First-principles data

| Crystal | Symmetry | Functional | Remark | Energy of mixing ΔE_mix (reference states: ScPtSb and ScNiSb, both in space group F-43m) [meV/atom] |
|---|---|---|---|---|
| cubic Sc4Ni3PtSb4 | P-43m | r2SCAN50 | doubtful: it includes the strain energy of another functional's geometry | 19.58 |